Simulation summary

Fe4 O7 Rb2 (P-31m, No. 162)
functional: r2SCAN+U fit to orders
magnon bandwidth W from a fit to the energies of magnetic configurations: 117 meV
Weiss temperature θ from a fit to spin-configuration energies: -1091 K
magnon velocity from energy mapping: 29.5 km/s
MFA antiferromagnetic transition temperature T_N by energy-mapping analysis: 1019 K

Cr1 F1 O3 V1 (Amm2, No. 38)
functional: r2SCAN+U fit to orders
magnon bandwidth W from a fit to the energies of magnetic configurations: 228 meV
Weiss temperature θ from a fit to spin-configuration energies: 148 K
spin stiffness D (fit to magnetic orderings): 116 meV Å²